La2RhIn8 (space group Cmmm) by DFT-PBEsol -> DOS within ~0.4 eV of EF 0.412 states/eV per atom
monoclinic AgCoCu (space group C2/m, no. 12) by DFT (r2SCAN) -> magnetic moment 0.6 μ_B/atom
L12 Co3Ta (space group Pm-3m, no. 221), substitutional Pb impurity at the Ta site (Pb_Ta), on 1 of 8 sublattice sites by SCAN+rVV10 -> DOS within ~0.4 eV of EF 0.821 states/eV per atom
tetragonal Cu3Pt2 (space group P4_2/m, no. 84), neutral Cu vacancy (V_Cu) (next to 6 Cu and 6 Pt), supercell of 40 atoms, under copper-rich conditions by r²SCAN+SOC (remark: doubtful: it includes the strain energy of another functional's geometry) -> E_form 1.5 eV
Y6Se2S3 (space group P-1), neutral Y vacancy (next to 3 S and 3 Se), 33-atom cell by DFT (r2SCAN) -> DOS within ~0.4 eV of EF 0.571 states/eV per atom
trigonal CdSe24Ta11 (space group P31m, no. 157) by rev-vdW-DF2 -> DOS within ~0.4 eV of EF 0.636 states/eV per atom
monoclinic C3N4Nb6Ta (space group Cm, no. 8), substitutional F impurity at the N site (F_N) (site 4 of 4), on 1 of 12 sublattice sites by hybrid DFT (HSE06) (remark: doubtful: it includes the strain energy of another functional's geometry) -> ΔE_sub -0.7 eV
AgAu5Zn3Ga6 (space group C2/m), far pair by DFT (r2SCAN) -> DOS within ~0.4 eV of EF 0.346 states/eV per atom, pair binding energy (negative = bound) -0.007 eV
monoclinic O2Pb (space group C2/m, no. 12), (100)-oriented surface, 7.8 Å thin film by DFT (LDA) -> electron affinity 7.3 eV
orthorhombic BiBr2Ca8SbTe4 (space group C222, no. 21) by PET-MAD-S 1.6+D3(BJ) (machine-learned potential) -> K0 37 GPa
orthorhombic InPd8Sn2 (space group Immm, no. 71), (001)-oriented surface, 6.1 Å thin film by DFT (r2SCAN) -> surface energy γ 1.4 J/m2
V6IrGa (space group Pm-3), Li substituting for Ga, 1 in 4 by rVV10 -> DOS within ~0.4 eV of EF 0.984 states/eV per atom
tetragonal RuTi2 (space group P4/mmm, no. 123), neutral Ru vacancy (V_Ru), supercell of 24 atoms, under titanium-rich conditions by vdW-DF3-opt1 (remark: doubtful: it includes the strain energy of another functional's geometry) -> E_form 1.5 eV
tetragonal Al3RhRu3Ti (space group P4mm, no. 99), substitutional Hf impurity at the Ti site (Hf_Ti), on 1 of 4 sublattice sites by DFT (r2SCAN) (remark: doubtful) -> ΔE_sub 0.3 eV
orthorhombic Al3InN4 (space group Cmmm, no. 65), substitutional Cd impurity at the In site (Cd_In), on 1 of 4 sublattice sites by hybrid DFT (HSE06) -> calculated energy separation between the highest filled and lowest empty states 0.000 eV
tetragonal Mn4TiV5 (space group P4/mmm, no. 123), (110)-oriented surface, 8.1 Å thin film by hybrid DFT (HSE06) (remark: doubtful: it includes the strain energy of another functional's geometry) -> surface energy γ 3.3 J/m2
tetragonal CuIr3Zn4 (space group I4/mmm, no. 139), (100)-oriented surface, 10.5 Å thin film by PET-MAD-S 1.6 (machine-learned potential) -> surface energy γ 1.8 J/m2
monoclinic NbSi8Ta2W (space group P2/m, no. 10), neutral Nb-on-Ta antisite (Nb_Ta) (site 2 of 2), 24-atom simulation cell, with respect to the elemental phases by hybrid DFT (HSE06) (remark: doubtful: it includes the strain energy of another functional's geometry) -> E_form -0.2 eV
orthorhombic AlHf3Ru4 (space group Pmmm, no. 47) by MACE-MPA-0 (machine-learned potential) -> enthalpy of formation -0.8 eV per atom
tetragonal AsLaRu2Si (space group I4mm, no. 107), neutral Si vacancy (V_Si), periodic cell with 25 atoms by DFT (r2SCAN) -> DOS within ~0.4 eV of EF 0.558 states/eV per atom
orthorhombic AgCs4I3 (space group Cmmm, no. 65), substitutional Te impurity at the I site (Te_I) (site 2 of 2), on 1 of 12 sublattice sites by DFT-PBEsol -> ΔE_sub 2.6 eV
tetragonal P2Ru4Y (space group P4_2/mnm, no. 136), (001)-oriented surface, 5.6 Å thin film by HSE12s -> calculated VBM–CBM gap 0.0 eV
Na2ZnO2 (space group P21/c), Li substituting for Na (site 1 of 2), 1 in 16 by PBEsol+D3 -> calculated largest energy gap near the Fermi level 1.587 eV, calculated energy separation between the highest filled and lowest empty states 1.587 eV
DyCd2 (space group P6/mmm), (11-20) surface, 4.9 Å film by DFT (r2SCAN) -> calculated VBM–CBM gap 0.0 eV
triclinic AsSSe (space group P1, no. 1), neutral As vacancy (V_As) (site 2 of 2), 36-atom simulation cell, with respect to the elemental phases by HSE06+D3(BJ) (remark: doubtful: it includes the strain energy of another functional's geometry) -> E_form 1.5 eV
τ-AlMn, substitutional Mg impurity at the Mn site (Mg_Mn), on 1 of 16 sublattice sites by hybrid DFT (HSE06) -> DOS within ~0.4 eV of EF 0.383 states/eV per atom, DOS spin polarization near EF -29.80 %, total spin magnetic moment of the cell 55.62 Bohr magnetons, maximum local spin moment 4.134 Bohr magnetons
Pd5PtB4 (space group C2) by hybrid DFT (HSE06) -> calculated VBM–CBM gap 0.0 eV
tetragonal GeHfO4 (space group I4_1/amd, no. 141), substitutional In impurity at the Ge site (In_Ge), on 1 of 8 sublattice sites by DFT (r2SCAN) -> lattice parameter a 6.680 Å, cell parameter along the c axis 6.359 Å, ⟨d⟩ from the doped site to its 4 NNs 1.982 Å, volumetric strain based on volume per atom 1.907 %
cubic GaNi4Zr (space group F-43m, no. 216), neutral Ga-on-Zr antisite (Ga_Zr), periodic cell with 24 atoms by r²SCAN+SOC -> DOS within ~0.4 eV of EF 0.718 states/eV per atom
trigonal CHf2N2V (space group P3m1, no. 156) by DFT-PBEsol -> single-crystal elastic constant C33 466.5 GPa, single-crystal elastic constant C44 203.2 GPa, VRH Poisson's ratio 0.229, longitudinal sound velocity vl (polycrystalline) 6.599 km/s, vt (polycrystal) 3.915 km/s, θD^el 586.2 K
hexagonal Au3Mn (space group P6_3/mmc, no. 194), (0001)-oriented surface, 11.7 Å thin film by optPBE-vdW (remark: not the ground state) -> E_vac − EF 5.0 eV
rhombohedral Br3Cs (space group R-3m, no. 166), (11-20)-oriented surface, 9.6 Å thin film by DFT-PBEsol -> electron affinity 4.3 eV